Compound  Symmetry  System  Functional  Vacuum work function [eV]
α-CV$_{2}$  -  (1 1 0)-oriented surface, 10.6 Å film  r2SCAN  3.08
Zn$_{3}$Cu$_{2}$Au$_{4}$  C2/m  (0 0 1)-oriented surface, 17.7 Å film  BEEF-vdW  4.71